Compound	Space group	experiment	Method	Remark	Result
rhombohedral Mg<sub>5</sub>NaNi<sub>2</sub>O<sub>8</sub>	R-3m	-	r2SCAN+U	the magnetic order is undecided	maximum on-site magnetic moment 1.48 Bohr magnetons; μ<sub>0M</sub> 0.00 T; absolute spin polarisation at the Fermi level 0.00 %; min(E<sub>non</sub>-FM) − E<sub>FM</sub> 0.0 meV per magnetic atom
triclinic Cl<sub>4</sub>Cu<sub>2</sub>FK	P-1	-	DFT (r2SCAN)	-	maximum on-site magnetic moment 0.62 Bohr magnetons; μ<sub>0M</sub> 0.00 T
hexagonal Se<sub>5</sub>Sn<sub>2</sub>Sr	P6<sub>3</sub>/mcm	-	DFT (r2SCAN)	the magnetic order is undecided	maximum on-site magnetic moment 0.08 Bohr magnetons; μ<sub>0M</sub> 0.01 T; absolute spin polarisation at the Fermi level 42 %; min(E<sub>non</sub>-FM) − E<sub>FM</sub> 1 meV per magnetic atom
orthorhombic Cu<sub>2</sub>GeO<sub>6</sub>Si	Pmma	-	r2SCAN+U	-	maximum on-site magnetic moment 0.73 Bohr magnetons; μ<sub>0M</sub> 0.00 T; min(E<sub>non</sub>-FM) − E<sub>FM</sub> -13 meV per magnetic atom
rhombohedral As<sub>3</sub>CoMo<sub>2</sub>	R-3m	-	r2SCAN+rVV10	the magnetic order is undecided	maximum on-site magnetic moment 0.35 Bohr magnetons; μ<sub>0M</sub> 0.00 T; absolute spin polarisation at the Fermi level 0.00 %; min(E<sub>non</sub>-FM) − E<sub>FM</sub> -2 meV per magnetic atom
CuAuCrO5	P-1	-	r2SCAN+U	-	maximum on-site magnetic moment 0.53 Bohr magnetons; μ<sub>0M</sub> 0.00 T; min(E<sub>non</sub>-FM) − E<sub>FM</sub> -2 meV per magnetic atom
Ruddlesden-Popper IrO<sub>4</sub>Sr<sub>2</sub>	-	ordered moment 0.3 μB (for Ir), saturation moment per atom 0.02 μB (weak ferromagnetic moment from spin canting, approximate)	DFT (r2SCAN)	the magnetic order is undecided	maximum on-site magnetic moment 0.47 Bohr magnetons; μ<sub>0M</sub> 0.12 T; absolute spin polarisation at the Fermi level 81 %; min(E<sub>non</sub>-FM) − E<sub>FM</sub> 0.0 meV per magnetic atom
FeGa2S5	Pnnm	-	r2SCAN+rVV10	-	maximum on-site magnetic moment 3.30 Bohr magnetons; μ<sub>0M</sub> 0.00 T; min(E<sub>non</sub>-FM) − E<sub>FM</sub> -109 meV per magnetic atom
orthorhombic NiTe<sub>2</sub>V	Pmna	-	r2SCAN+rVV10	-	maximum on-site magnetic moment 1.72 Bohr magnetons; μ<sub>0M</sub> 0.00 T; absolute spin polarisation at the Fermi level 0.00 %; min(E<sub>non</sub>-FM) − E<sub>FM</sub> -48 meV per magnetic atom
cubic CoInPdSc	F-43m	-	DFT (r2SCAN)	-	maximum on-site magnetic moment 1.66 Bohr magnetons; μ<sub>0M</sub> 0.00 T; absolute spin polarisation at the Fermi level 0.00 %; min(E<sub>non</sub>-FM) − E<sub>FM</sub> -40 meV per magnetic atom
orthorhombic MoNi<sub>2</sub>O<sub>5</sub>	Ama2	-	r2SCAN+U	-	maximum on-site magnetic moment 1.67 Bohr magnetons; μ<sub>0M</sub> 0.00 T; min(E<sub>non</sub>-FM) − E<sub>FM</sub> -5 meV per magnetic atom
monoclinic GaInNiO<sub>4</sub>	C2/c	-	r2SCAN+U	-	maximum on-site magnetic moment 1.71 Bohr magnetons; μ<sub>0M</sub> 0.00 T; min(E<sub>non</sub>-FM) − E<sub>FM</sub> -31.4 meV per magnetic atom